Cs2 Hg1 Sn1 Te4 (space group Fddd) (temperature: 300) was studied in r2SCAN+rVV10, where its highest principal lattice thermal conductivity (LTC) at 300 K from an r2SCAN phonon BTE calculation equals 0.32 W/(m K), its Tr(κ$_L$)/3 of the isotopically pure material at 300 K (BTE, r2SCAN functional) equals 0.26 W/(m K), its 4-phonon to total scattering rate ratio for heat-carrying modes (phonon BTE, r2SCAN, 300 K) equals 22.0 %, its phonon mean free path at 50% cumulative lattice thermal conductivity at 300 K (BTE, r2SCAN) equals 6.5 nm, its κ$_{ph}$,a (300 K, r2SCAN BTE) equals 0.32 W/(m K) and its lattice thermal conductivity along the b axis at 300 K (BTE, r2SCAN) equals 0.20 W/(m K).

hexagonal lead(II) telluride (PbTe) (space group #194) (temperature: 300, bands: hse06, carriers: holes, doping: 19) was studied in perturbation theory (r2SCAN), where its clamped-ion permittivity ε$_∞$ used for AMSET transport calculations equals 20.1.

trigonal Ca$_3$YMg$_2$C$_6$P$_4$ (space group #156) (spin-orbit: if heavy) was studied in r²SCAN, where its ρ$_{ph}$(300 K) along the best-conducting direction (r2SCAN, SOC-corrected where applicable) equals 10.77 μΩ·cm, its resistivity anisotropy ρ$_{max}$/ρ$_{min}$ (r2SCAN, with any spin-orbit correction) equals 230.15, its Ziman resistivity ρ$_e$-ph at T = 77 K (r²SCAN plus SOC correction, if any) equals 1.42 μΩ·cm, its d ln ρ$_e$-ph/dT at T = 300 K (r2SCAN, SOC-corrected where applicable) equals 0.603 % per K, its r2SCAN Drude scattering time τ of electrons at 300 K, including any SOC correction equals 50.7 fs and its r²SCAN intraband plasma frequency with spin-orbit coupling correction, if any equals 2.45 eV.

Within r²SCAN, Y2H3F (space group Pn-3m) is found to have a transparency bandwidth above the lowest plasmon energy of 0.00 eV, a width of the photon-energy interval showing hyperbolic behaviour of 0.00 eV, a metric chroma (C*) of 16, a CIELAB lightness of 63, an a* (redness/greenness) of -5 and a b* (yellowness/blueness) of -15.

Within r2SCAN+rVV10, harmonic, NaSnCl3 (space group R3c) is found to have a r2SCAN wavenumber of the lowest Γ-point optical phonon (negative when imaginary) of 48 cm⁻¹, a r2SCAN wavenumber of the highest optical mode at Γ excluding the non-analytical term of 253 cm⁻¹, a minimum r2SCAN phonon frequency at cell-doubling zone-boundary points (negative if imaginary) of 14 cm⁻¹, a softest unstable phonon frequency calculated with the r2SCAN functional (negative, or 0 if there is none) of 0 cm⁻¹, a max. phonon freq. (r2SCAN) of 260 cm⁻¹ and a mode-averaged phonon frequency ω$_{avg}$ from the r2SCAN meta-GGA of 132 cm⁻¹.

Within HSE06, on the structure from r2SCAN+U, monoclinic Na$_4$CaFe$_3$(PO$_4$)$_4$ (space group #10) is found to have an ε$_∞$ of 2.77.

rhombohedral Ni$_3$SiH (space group #167) was studied in r²SCAN, where its ρ equals 7.70 g/cm^3, its energy above the convex hull of competing phases equals 46 meV per atom, its cohesive energy of the solid equals 4.50 eV atom⁻¹ and its DOS at E$_F$ equals 0.67 per eV per atom.

Within HSE, orthorhombic Pt$_7$I$_8$Br$_6$ (space group #64) is found to have a calculated E$_g$ of 0.54 eV.

hexagonal Hf$_3$Te$_4$ (11$\bar{2}$0) (space group #176) was studied in r2SCAN+rVV10, where its surface energy γ equals 0.76 J m-2.

cubic Cs$_2$LiTaO$_4$ (space group #223) was studied in PBE0, where its heat of formation equals -2.20 eV atom⁻¹.

Within r2SCANh, monoclinic NdWBO$_6$ (space group #4) is found to have a mean atomic volume of 12.3 Å³/atom.

Within r²SCAN, rhombohedral LaAgTi$_2$O$_6$ (01$\bar{1}$5) (space group #155) is found to have a surface energy γ of 0.91 J m-2.

Ca$_3$Al$_2$Si$_3$O$_{12}$ garnet (110) was studied in r²SCAN, where its IP equals 5.96 eV.

Within r²SCAN, Ca2SnO4 (space group Pbca) is found to have a modulus of rigidity of 60 GPa and an elastic modulus (E) of 156 GPa.

Within r2SCAN+rVV10, hexagonal InGaSeS (10$\bar{1}$3) (space group #186) (remark: may be polar) is found to have a surface energy γ of 0.72 J m-2.

trigonal KAu$_{11}$Ga$_{20}$ (space group #164) was studied in r2SCAN+rVV10, where its ω$_p$ (maximum over directions) equals 5.91 eV and its range of the plasma energy ħω_p over all directions (highest minus lowest) equals 5.03 eV.

Within r²SCAN, the (100) surface of MoTc2Ge (space group P42/mmc) is found to have a surface energy γ of 1.84 J m-2.

Within B3LYP, Li5Al3B2Te10 (space group I-4) is found to have a calculated E$_g$ of 3.25 eV.

Within r²SCAN, rhombohedral nickel sesquioxide (Ni$_2$O$_3$) (space group #167) is found to have a maximum local moment m$_{max}$ of 0.94 Bohr magnetons, a J$_s$ of 0.52 T, an abs(P(E$_F$)) of 100 % and a lowest energy among non-FM spin configurations, referenced to FM of 8 meV per magnetic atom.

Within r2SCAN+rVV10, hexagonal Li$_5$RhIr$_4$ (space group #187) (remark: the magnetic order is undecided) is found to have a maximum local moment m$_{max}$ of 0.32 Bohr magnetons, a J$_s$ of 0.02 T, an abs(P(E$_F$)) of 6 % and a lowest energy among non-FM spin configurations, referenced to FM of 0.0 meV per magnetic atom.

Within AMSET without the carriers' screening of phonons (r2SCAN's bands fitted to HSE06's, with spin-orbit coupling), monoclinic As$_2$Te$_2$Se (space group #14) (temperature: 600, bands: hse06, carriers: electrons, doping: 19) is found to have a maximum n-type power factor at 600 K (AMSET) of 21.4 μW/(cm K²), an AMSET power factor at 600 K and optimal electron doping along the most favourable axis of 29.2 μW/(cm K²), an AMSET n-type PF_best/PF_worst at 600 K and the optimal doping for the best axis of 1.9 and a peak dimensionless figure of merit for electron carriers at 600 K with an assumed phonon thermal conductivity κ$_{ph}$ of 0.88.

orthorhombic Na$_2$Cu$_2$SeS (space group #59) was studied in r2SCAN+rVV10, where its bulk modulus B equals 50 GPa.

rhombohedral MgHfH$_4$ (space group #166) (spin-orbit: if heavy) was studied in the Boltzmann equation for a metal (r2SCAN, scaled by Ziman's formula, with PBEsol's spin-orbit correction), where its Ziman resistivity ρ$_e$-ph at T = 77 K (r²SCAN plus SOC correction, if any) equals 2.68 μΩ·cm.

high-pressure orthorhombic iron tetraphosphide was studied in r²SCAN, where its heat of formation equals -0.33 eV atom⁻¹.